Calculated properties

rVV10 gives C<sub>6</sub>H<sub>6</sub>In<sub>2</sub>F<sub>2</sub>Se<sub>4</sub> [P-1] (at 1 GPa) a conduction-band effective mass of 0.71 m0.

optB88-vdW predicts that C6H8N10O10 [P-1] (+0.5% biaxial strain in the (001) plane) has a computed E<sub>g</sub> (direct) of 2.555 eV.